First-principles data

An O atom (bonded to 2 In and 2 Zn at 1.98 to 2.13 Å) in amorphous InGaZnO4 (cooled at 270 K/ps) (defect-free, quenched sample 4) was studied in r2SCAN with semicore states (remark: such values missed their lab check; a learned potential made the glass), where its ¹⁷O quadrupole coupling C_Q (eQV_zz/h) equals -1.20 MHz.